Calculated properties

Crystal & Symmetry & Case & Functional & Formation energy [eV] \\
\hline
V$_{6}$PtNi & Pm$\bar{3}$ & neutral nickel-on-platinum antisite defect, 32-atom supercell, referenced to the pure elements & DFT (r2SCAN) & 1.33 \\